Calculated properties

InGeO3 (P-31m) was studied in HSE06 hybrid DFT, where its ΔE$_f$ equals -1.58 eV/atom.